compound; symmetry; system; theory; calculated band gap [eV]
orthorhombic VTiSi2; Cmmm, No. 65; at a pressure of 8 GPa; LAK; 0.00